DFT results

rev-vdW-DF2//r2SCAN+rVV10 gives the reaction HfCp(NMe2)3 → C11H22HfN3* + H* (by C-H scission; HfCp(NMe2)3 = (cyclopentadienyl)tris(dimethylamido)hafnium) at a full inhibitor layer of benzenethiol (bound by PhSH → C6H5* + S* + ½ H2; 1.9 per nm²) on clean Ru(0001) (slab cell with a surface area of 1.57 nm²) (remark: not checked against measurements; a product has no bond to the surface, and might desorb; the inhibitors move aside, over an unknown barrier) a reaction energy to the adsorbed products, relative to the separated reactants of 0.47 eV. transition-state theory on HSE06-D3(BJ)//r2SCAN+rVV10 with a CCSD(T) cluster correction predicts that the reaction Si2H6(g) → SiH3* + SiH3* (dissociative adsorption) at two bonded surface atoms (bare Ge and bare Ge) on otherwise hydrogen-terminated Si(110) surface (lateral cell area of 1.25 nm²) (remark: r2SCAN+rVV10 missed its lab check on barriers) has a log10 k (s⁻¹) for barrier crossing from the adsorbed state, 800 °C of 7.6 and a log10 k (s⁻¹) for barrier crossing from the adsorbed state, 1000 °C of 8.2. r2SCAN ΔSCF on HSE06 geometries gives a Si atom (bonded to 4 C at 1.79 to 1.94 Å; 1.8 Å from the defect's centre; 1.1 Å into the 4H-SiC from the interface) at a C dangling bond (backed by three Si) (charge -1; 1.2 Å into the 4H-SiC from the interface) in a stack of SiO2 on a 4H-SiC(1-100) substrate (remark: atoms' shifts narrowly missed their lab check; one small model of the interface; the frozen core made Si's shifts 12% too large in test molecules) a ΔE_B(Si 2p) relative to the same atom in the defect-free system of -0.99 eV. DFT-r2SCAN predicts that polar orthorhombic (Pca21) Hf0.5Zr0.5O2 with Y on 12.5% of the cation sites, Ge on 6.25% of the cation sites and compensating vacancies on 3.12% of the O sites (stress-free, one quasi-random Hf13Zr13Y4Ge2O62 cell, single domain, axis 1 the long one and 3 along the polarization as counted from fluorite) (remark: not checked against measurements) has a stiffness tensor element c11 of 304 GPa, a stiffness tensor element c22 of 363 GPa, a stiffness tensor element c33 of 355 GPa, a stiffness tensor element c23 of 116 GPa, a stiffness tensor element c13 of 92 GPa and a stiffness tensor element c12 of 116 GPa. DFT-r2SCAN predicts that Ti-doped orthorhombic Pbcn HfO2 with 37.5% of cation sites doped (unstressed, disorder represented by a single Hf20Ti12O64 quasirandom cell) (remark: not checked against measurements) has an energy difference from the monoclinic phase, E − E_monoclinic of 4.6 meV per formula unit. B3LYP-D4/C-PCM predicts that the third transition state in the aqueous cleavage of the Si-N bond of Si(NH2)3-NH2 (a cluster model of silicon nitride) by HF with H3O⁺ (3 further explicit waters, etchant at 1 mol/L, its parts already together, associative path; at this point: 2 H transfers) has a silicon–nitrogen separation along the bond to the leaving group of 1.932 Å and an imaginary frequency (absolute value) of 842 1/cm. r2SCAN ΔSCF on r2SCAN+rVV10 geometries gives a surface Hf atom (bonded to 6 O, and to F of the adsorbate; 2.0 Å below the adsorbate-free surface's top heavy atom) beside reacted HF (split into F (on Hf) and H (on O)) on hydroxylated monoclinic HfO2(-111), with 2.3 terminal OH and 2.3 bridging OH per nm² (coverage 0.76 per nm²) (remark: its lab check passed, but had no case like this; other products may be lower; less sure for a transition metal in a compound) a Hf 4f7/2 relative binding energy (substrate line set to zero) of 0.15 eV, an initial-state contribution to the Hf 4f7/2 core-level shift relative to the substrate peak of -0.04 eV and a final-state relaxation term in BE(Hf 4f7/2) − BE(substrate Hf 4f7/2) of 0.19 eV. transition-state theory on rev-vdW-DF2//r2SCAN+rVV10 gives the reaction Mo(MeCp)(CO)2(NO) → Mo(MeCp)(CO)2* + NO* (Mo(MeCp)(CO)2(NO) = dicarbonyl(methylcyclopentadienyl)(nitrosyl)molybdenum) on clean Mo(110) (10 Pa gas pressure, 1.12 nm² cell) (remark: this method missed its lab check on sticking probabilities; the adsorbed molecule has a nearly broken bond; with estimated vibrations) a log10 of the rate constant from the adsorbed state in s⁻¹ at 250 °C of -3.1. B3LYP-D4/C-PCM predicts that the second intermediate in the aqueous cleavage of the Si-N bond of Si(OSiH3)(NH2)2-NHSiH3 (a cluster model of silicon oxynitride) by HF (3 further explicit waters, etchant at 1 mol/L, associative path; at this point: adduct) has a silicon–nitrogen separation along the bond to the leaving group of 1.809 Å, a length of the new Si-F bond of 1.741 Å and an angle between the newly formed bond and the leaving-group bond of 179 degrees. r2SCAN+rVV10 predicts that ZrO2 in the tetragonal P42/nmc phase with 3.12% anion-site N substitution and compensating vacancies on 1.56% of the O sites (Zr32O61N2 cell, energetically most favorable orientation of this phase when held to the polar phase's (111) plane at +2% equibiaxial strain) (remark: the tetragonal cell is distorted, and is tetragonal only on average) has a volumetric mass density of 5.931 g cm⁻³ and an effective polar phonon frequency ω_eff of 169 1/cm. DFT-PBEsol predicts that the Σ35 (513)[11-2] symmetric tilt grain boundary in fcc Al (remark: the same calculation in r2SCAN missed its lab check) has a GB energy of 0.481 J/m². B2GP-PLYP-D3(BJ)//ωB97X-D3(BJ) predicts that the gas-phase dissociation InMe2(OAc) → InMe(OAc) + CH3 (remark: not checked against measurements) has a bond dissociation energy D_0 of 2.72 eV. RPBE//r2SCAN+rVV10 gives the etch step (*Ge)GeCl3 + *Ge-Cl → *Ge-*Ge + GeCl4(g), where the two that stay were already bonded before the step (GeCl4 leaving, with a neighbour's Cl; once the site has reacted with 2 HCl) on dimer-reconstructed Ge(100)-(2×1) surface with each dimer atom capped by one Cl (A = 1.28 nm² per surface cell) (remark: not checked against measurements; includes the strain of a crowded layer) a ΔE_rxn before desorption of the products of -0.30 eV. PBEsol on HSE06 geometries gives a substitutional gold impurity next to an interstitial fluorine atom (Au_Si–F_i) in c-Si (charge +1, spin 1/2, about Cs symmetry, nucleus: Au with 6 Si at 2.44 to 2.91 Å and 1 F at 2.57 Å, part of the defect, 2.46 Å from the atom with the most spin) (remark: transition-metal guests' couplings missed their lab check) an isotropic HFCC of gold-197 of -27.4 MHz and an axial hyperfine constant b of the ¹⁹⁷Au nucleus (where A∥ = a + 2b) of 11.1 MHz. r2SCAN+rVV10 predicts that anatase TiO2 with 4 interstitial H and 1 Ti vacancy in 8 formula units (lowest arrangement found, stress-free, space group P1) (remark: not checked against measurements) has an average Ti bond length of 1.935 Å, a minimum Ti bond distance d_min of 1.780 Å, a Ti-site ECoN of 5.6, a maximum atomic displacement of Ti relative to its ideal position of 0.16 Å, a maximum atomic displacement of O relative to its ideal position of 0.50 Å and an average H bond length of 0.983 Å. PBE0-D3(BJ)//ωB97X-D3(BJ) gives the gas-phase dissociative ionization e⁻ + Cu(dmap)2 → Cu(dmap) + dmap⁺ (rearranged) + 2 e⁻ (dmap: 1-dimethylamino-2-propoxo) (remark: not checked against measurements) a thermochemical threshold at 0 K of 8.61 eV. rev-vdW-DF2//r2SCAN+rVV10 predicts that MoF6 on hydroxylated anatase TiO2(001) with 4.7 terminal OH per nm² (molecular adsorption, coverage 0.78 nm⁻²) (remark: not checked against measurements; the real surface's reconstruction is left out; at best metastable, as a reacted form is lower in r2SCAN+rVV10) has a binding energy to the surface (negative if bound) of -0.78 eV. LAK predicts that Ge2 Hf3 (P4/mbm) (crystal structure from r2SCAN) has a mean Fermi velocity v_F of 4.17 ×10⁵ m/s. transition-state theory on RPBE//r2SCAN+rVV10 predicts that the reaction CH3(g) + H* → CH4(g) (abstraction by a radical) at a surface P atom on H-passivated InP(001) with a 2×2 reconstruction (a single H on every dimer, surface cell of 1.39 nm²) (remark: r2SCAN+rVV10 missed its lab check on barriers) has a log10 r (r in s⁻¹ per free site), from the gas phase at 1 Torr and 400 °C of 3.6, a log10 r (r in s⁻¹ per free site), from the gas phase at 1 Torr and 550 °C of 3.8 and a log10 r (r in s⁻¹ per free site), from the gas phase at 1 Torr and 700 °C of 4.0. ωB97M-V//ωB97X-D3(BJ) predicts that gaseous AlH2(OSiH3) (name: dihydrido(siloxo)aluminium) (remark: not checked against measurements) has an IP_vert of 10.65 eV, an adiabatic IE of 10.32 eV, an EA (adiabatic) of 0.23 eV and an anion vertical detachment energy of 1.10 eV. PBE0-D3(BJ)//ωB97X-D3(BJ) predicts that gaseous AsO(OH) (name: hydroxooxoarsenic) (remark: not checked against measurements) has an IP_vert of 10.68 eV, an adiabatic IE of 10.42 eV, an EA_vert of 0.70 eV, an EA (adiabatic) of 0.98 eV and an anion vertical detachment energy of 1.17 eV. DFT-HSE06 predicts that lanthanum incorporated on the zirconium sublattice (LaZr) in Hf1 O4 Zr1 (Pc) (polar orthorhombic phase, Hf and Zr in alternate (001) planes, charge +2, spin 3/2, about C1 symmetry, nucleus: Hf with 7 O at 2.02 to 2.32 Å, 5.11 Å from the atom with the most spin) (remark: a lower, rearranged state exists; the ground state is unsure; the defect's images may have set the spin's place; the isotropic part lacks core polarization) has a hafnium-177 hyperfine interaction tensor eigenvalue closest to zero of -8.08 MHz, a ¹⁷⁷Hf principal hyperfine coupling constant (middle by magnitude) of -8.55 MHz and a ¹⁷⁷Hf HFC principal value A_ii (greatest in magnitude) of -9.38 MHz. CCSD(T) with measured sublimation enthalpies gives the reaction Rh(MeCp)(chd)(g) + 33/2 H2(g) → Rh(s) + 12 CH4(g) (chd: 1,3-cyclohexadiene) a ΔH_298K for the reaction of -11.52 eV. r2SCAN with half a core hole predicts that an O atom (of a hydroxyl; neighbours Ga at 1.84 Å (which has 4 O), In at 2.17 Å (6 O); H at 0.997 Å; 1.0 Å from the defect) at interstitial H (charge +1; as a hydroxyl; nearest metals Zn at 2.4 Å, Ga at 2.4 Å, In at 2.7 Å, Zn at 3.1 Å and In at 3.1 Å) in non-crystalline In–Ga–Zn oxide with [In]:[Ga]:[Zn] = 1:3:2 (smeared by 1 eV, energy axis anchored to the peak position measured for ZnO) (remark: not checked against measurements; a learned potential made the glass) has an oxygen K-edge photoabsorption cross section at peak 1 of 3 of 0.69 Mb, a peak absorption cross section at the oxygen K edge (2nd peak out of 3) of 1.77 Mb and an O K-edge XAS peak height (absolute cross section, 3rd of 3 peaks) of 0.68 Mb. DFT-r2SCAN predicts that an O atom (bonded to 2 In and 1 Ga at 1.86 to 2.13 Å) in non-crystalline In–Ga–Zn oxide with [In]:[Ga]:[Zn] = 4:2:3 (no defects, quench #5) (remark: such values missed their lab check; a learned potential made the glass) has a ¹⁷O quadrupole coupling constant (C_Q) of 4.91 MHz and a η_Q of 0.25. ωB97M-V//r2SCAN+rVV10 predicts that the reaction O-H* + RuCpEt(CO)2 → O-Ru(C5H5)(CO)2* + C2H6 (RuCpEt(CO)2 = dicarbonyl(cyclopentadienyl)(ethyl)ruthenium) on amorphous SiO2 with 4.1×10¹⁴ OH/cm² (slab cell with a surface area of 1.45 nm²) (remark: not checked against measurements; one patch of a glass that a learned potential made; the slab has a lower form) has a reaction energy to the adsorbed products, relative to the separated reactants of -1.59 eV, a reaction energy between isolated reactants and isolated products of -1.40 eV and a desorption energy of the gaseous by-product of 0.19 eV. rev-vdW-DF2 predicts that Sn(NMe2)4 adsorbed on W(110), with half a layer of O in threefold hollows (2×1) (coverage 0.88 per nm², intact) (remark: not checked against measurements; at best metastable, as a reacted form is lower in r2SCAN+rVV10) has a binding energy to the surface (negative if bound) of -2.18 eV. PBEsol on r2SCAN geometries gives slip by 1/2[1-10] on (111) in Ga1 P1 (F-43m) (on the shuffle plane, slip plane compressed equibiaxially by 2%) (remark: not checked against measurements) an unstable stacking fault energy γ_usf with relaxation only normal to the slip plane of 1328 mJ/m². HSE06-D3(BJ)//r2SCAN+rVV10 gives an inhibitor layer of benzenethiol (bound by PhSH + OH* → C6H5S* + H2O) on amorphous Al2O3 with 7.2 OH per nm² (1.11 nm² cell) (remark: r2SCAN+rVV10 missed its lab check on layers' densities and losses; one patch of a glass that a learned potential made; the slab has a lower form) a reaction energy per additional molecule on increasing the coverage from 0 to 0.9 nm⁻² of -0.48 eV and a reaction energy per additional molecule on increasing the coverage from 0.9 to 1.8 nm⁻² of -0.30 eV. DFT-r2SCAN gives Si3Ge (P-4m2) with As on 2.08% of the Si sites (7.5×10²⁰ cm⁻³) (ordered alloy, periodic array of neutral dopants, site beside 2 Si and 2 Ge, at the undoped r2SCAN lattice, site symmetry mm2, no spin-orbit coupling) (remark: not checked against measurements; another form is close in energy, and other methods may prefer it) an impurity scattering potential for electrons (rms matrix element times cell volume) at q = 0.57 Å⁻¹ and 0.21 eV from the conduction band edge of 17 eV Å³. scalar-relativistic Hartree-Fock predicts that a pair of neutral K and Hf atoms in vacuum (lowest state found, head-on (180° c.m. scattering), c.m. energies) (remark: not checked against measurements; lacks spin-orbit coupling, which matters here) has a distance of closest approach r_0 at E = 1 eV of 2.689 Å, a distance of closest approach r_0 at E = 3 eV of 2.226 Å, a distance of closest approach r_0 at E = 10 eV of 1.790 Å, a distance of closest approach r_0 at E = 30 eV of 1.447 Å and a distance of closest approach r_0 at E = 100 eV of 1.105 Å. B3LYP-D4/C-PCM with 12 explicit outer waters gives [RuF(OH)5]2− in water (octahedral, spin multiplicity 3) (remark: a species may have a lower form) a mean Ru–F bond distance of 2.028 Å, a mean Ru–OH bond distance of 1.990 Å, a number of solute–outer water hydrogen bonds with the solute as donor of 4 and a no. of H-bonds accepted from outer H₂O of 10.